Computed values

Compound; Space group; Case; Theory; Result
TiVW; P3m1; -; HSE06 hybrid DFT; "DOS near E_F (about ±0.2 eV) 0.807 states/eV per atom; Fermi velocity averaged over the Fermi surface 3.558 10⁵ m/s"
HfZr2S2Se2Te2; Cm; -; rSCAN; DOS near E_F (about ±0.2 eV) 0.106 states/eV per atom
TiCr2; Fd-3m; +1% uniaxial strain along [111]; SCAN; DOS near E_F (about ±0.2 eV) 0.502 states/eV per atom
MnSi4; Im-3m; on the lattice of MnGe4; r2SCAN meta-GGA; "DOS near E_F (about ±0.2 eV) 0.476 states/eV per atom; spin polarization ratio near the Fermi energy 21.79 %; largest local spin magnetic moment μ_spin 3.051 μ_B"
LaNi2SbC; Cmcm; -; r2SCAN meta-GGA; DOS near E_F (about ±0.2 eV) 0.741 states/eV per atom
ordered Sn0.9Si0.1; R3m; +3% biaxial strain in the (0001) plane, other dimensions held; MGGAC; DOS near E_F (about ±0.2 eV) 0.045 states/eV per atom
ordered Ba0.5Sr0.5TaNSe2; I4mm; -; DFT (PBEsol); DOS near E_F (about ±0.2 eV) 0.180 states/eV per atom
NiCuAs; P4/nmm; on the lattice of NiZnAs; DFT-LDA; DOS near E_F (about ±0.2 eV) 0.708 states/eV per atom
Hf3RuN4; Cmmm; -; r2SCAN meta-GGA; DOS near E_F (about ±0.2 eV) 0.398 states/eV per atom
SrCu2Ga; C2/m; -; HISS; "DOS near E_F (about ±0.2 eV) 0.378 states/eV per atom; Fermi velocity averaged over the Fermi surface 7.653 10⁵ m/s"
TiPdIrAu; I-4m2; -; HSE06 hybrid DFT; "DOS near E_F (about ±0.2 eV) 0.319 states/eV per atom; Fermi velocity averaged over the Fermi surface 6.098 10⁵ m/s"
In2GaN2As; P3m1; -; rev-vdW-DF2; DOS near E_F (about ±0.2 eV) 0.103 states/eV per atom